Calculated properties

1. Sr4YSc7O16 in Pm: PBEsol bulk modulus B0 149 GPa
2. Cd₂ZnSeTe₂ in Imm2: PET-OMAD-S (machine-learned potential) bulk modulus B0 46 GPa
3. Mg₃Zn₃S₄Se₂ in P3m1: PBEsol bulk modulus B0 62 GPa
4. La₂Co₄ZnGe₃ in P4̄m2: PBEsol bulk modulus B0 131 GPa
5. Pb₃MgSe₄ in P4/mmm: PET-OMat-S (machine-learned potential) bulk modulus B0 47 GPa
6. Au₅In in R32: PET-MAD-S 1.6 (machine-learned potential) bulk modulus B0 104 GPa
7. YNi₄Al in Cmmm: PBEsol bulk modulus B0 154 GPa
8. Mg₂La₃Ga in Cmmm: PBEsol bulk modulus B0 41 GPa